Calculated properties

With r2SCAN+rVV10, we obtain for a freestanding (111)-oriented monoclinic ZrO$_{2}$ (P21/c) thin film with a thickness of 2 cation layers (per face and per 49 Å² cell: 4 O exchanged, each for 2 F) (remark: not checked against measurements) an effective coordination number in cation layer 1 (counted from the surface, mean of both faces) of 6.2.